compound & symmetry & system & method & remark & result \\
\hline
monoclinic HfO2 & P21/c & C on O's site next to interstitial H, on the O site with 3 Hf neighbours at a mean 2.08 Å, net spin 0 μB at charge +1 and 1 μB at charge 0 & r2SCAN & it has rearranged away from the named sites; a lower electronic state was found; one charge is never the lowest (negative U); such energies were too low in their lab check & vertical photoionization energy (electron release from charge 0) 4.38 eV \\
clean tungsten (110) surface & - & reaction Mo(CO)6 → Mo(CO)6* (between the inhibitors) at a full inhibitor layer of ethanol (bound by EtOH → C2H5O* + ½ H2; 6.7 per nm²), 1.48 nm² cell & optB88-vdW//r2SCAN+rVV10 & not checked against measurements; the inhibitors move aside, over an unknown barrier & reaction energy (from the separated reactants to the adsorbed products) -0.81 eV \\
Al(CH$_3$) overlayer on IrAl(110) with both Al and Ir exposed & - & 1.02 nm² cell & optB88-vdW//rev-vdW-DF2 & not checked against measurements; the surface itself rearranges; a forced packing, past saturation & mean formation energy per adsorbate (10.8 per nm², against Al(s), CH4(g) and H2(g)) -0.15 eV \\
NH$_2$* on TiSi$_2$(131) (C54 phase, Si/Ti termination, cell with a < b < c) & - & - & rev-vdW-DF2 & this method missed its lab check & formation energy (against NH3(g) and H2(g)) -1.11 eV \\
amorphous InGaZnO_x (In/Ga/Zn molar ratio 5/1/6) & - & In atom (bonded to 6 O; 3.56 Å from the defect) at an O vacancy holding two H (charge 0; as two H on metals; the missing O was bonded to 1 In and 3 Zn; nearest metals Zn at 1.9 Å, Zn at 1.9 Å, In at 2.1 Å, Zn at 2.2 Å and In at 3.6 Å) & r2SCAN & not checked against measurements; a learned potential made the glass; with the core hole its sign may differ & initial-state In 1s binding-energy shift (relative to its element's mean in the defect-free film) -0.49 eV; initial-state In 1s binding-energy shift (relative to the same atom without the defect) -0.01 eV \\
gaseous InMe2(NCO)⁺ & - & doublet, cation of: (isocyanato)dimethylindium & ωB97X-D3(BJ) & - & Hirshfeld charge on the In atom 0.91 e; least positive Hirshfeld charge on one methyl ligand 0.06 e; most positive Hirshfeld charge on one methyl ligand 0.23 e; Hirshfeld charge on the isocyanato ligand -0.20 e; Hirshfeld spin population on the In atom 0.12; lowest Hirshfeld spin population on one methyl ligand 0.08 \\
La_W in free-standing monolayer 2H-WSe$_2$ & - & - & HSE06 & a lower bound, as the guest's own compounds aren't counted; not checked against measurements & formation energy when neutral (W-rich, with La from double-hcp La) 1.28 eV; formation energy when neutral (Se-rich, with La from double-hcp La) -0.66 eV \\
PtF adsorbed at the (011) face of PtSi with Si termination (axis convention b < a < c) & - & - & rev-vdW-DF2 & this method missed its lab check; some starts fell apart, so it may be short-lived & formation energy (against Pt(s), HF(g) and H2(g)) 0.31 eV \\
hydroxylated monoclinic ZrO2(-111), with 4.5 bridging OH per nm² & - & bis(ethylcyclopentadienyl)ruthenium adsorbed on a full inhibitor layer of (dimethylamino)trimethylsilane (bound by SiMe3(NMe2) + H* → SiC3H9* + C2H7N; 3.0 per nm²), 1.33 nm² cell & ωB97M-V//r2SCAN+rVV10 & not checked against measurements & molecular adsorption energy (negative if bound) -0.69 eV \\
amorphous InGaZnO$_4$ with a low mass density of 5.24 g cm⁻³ & - & O atom (bonded to 2 Ga and 1 Zn; 2.96 Å from the defect) at an O vacancy (charge 0; the missing O was bonded to 2 Ga and 2 Zn; nearest metals Ga at 1.5 Å, Ga at 1.6 Å, Zn at 2.5 Å, Zn at 3.3 Å and Zn at 3.6 Å) & r2SCAN & not checked against measurements; a learned potential made the glass; with the core hole its sign may differ & initial-state O 1s binding-energy shift (relative to its element's mean in the defect-free film) 0.25 eV; initial-state O 1s binding-energy shift (relative to the same atom without the defect) -0.14 eV \\
gaseous VO & - & name: vanadium monoxide & binary-encounter-Bethe (BEB) theory on Hartree-Fock orbitals with an ωB97M-V threshold & not checked against measurements; Hartree-Fock's electronic state may differ from DFT's & total electron-impact ionization cross section at 50 eV 5.05 Å²; total electron-impact ionization cross section at 70 eV 5.26 Å²; total electron-impact ionization cross section at 100 eV 5.16 Å²; total electron-impact ionization cross section at 200 eV 4.30 Å²; total electron-impact ionization cross section at 500 eV 2.68 Å²; total electron-impact ionization cross section at 1000 eV 1.67 Å² \\
adsorbate-free Rh(111) & - & C atom (bonded to 3 H and Al, and to Rh of the surface; one of 2 alike) of intact adsorbed AlHMe2, coverage 1.01 per nm² & RPBE ΔSCF on r2SCAN+rVV10 geometries & not checked against measurements; at best metastable, as a reacted form is lower & core-level C 1s binding-energy shift (relative to C bonded to 3 H and Al in gaseous AlHMe2, after adding the adsorbate-free surface's work function) -1.00 eV \\
YAG (Al$_5$O$_{12}$Y$_3$) & - & yttrium-site boron & HSE06 & - & emission width at 300 K (electron capture at charge +1) 0.79 eV \\
non-crystalline Y$_2$Si$_2$O$_7$ & - & reaction Y-O + HF → Y-F + H-O of one molecule with one Y-O bond, at one 2.19 Å bond picked as typical, with the attacked Y bonded to 7 O, and the leaving O to 1 Si and 2 Y at angles of 97° and 123° to the bond & r2SCAN+rVV10 & a learned potential made the glass & calculated gap of the cell at Γ (before the molecule comes) 4.62 eV \\
NiAl(110) (clean surface) & - & Cl atom (bonded to Hf, and to Al of the surface; one of 4 alike) of intact adsorbed HfCl4, coverage 1.08 per nm² & r2SCAN ΔSCF on r2SCAN+rVV10 geometries & its lab check passed, but had no case like this & core-level Cl 2p3/2 binding energy (from the Fermi level, calibrated to one measured line) 198.78 eV \\
the gas-phase dissociative ionization e⁻ + CH2=CHCN → CHCHCN⁺ (rearranged) + H + 2 e⁻ & - & parent molecule: acrylonitrile & CCSD(T)//ωB97X-D3(BJ) & - & thermochemical threshold energy at 0 K 13.83 eV \\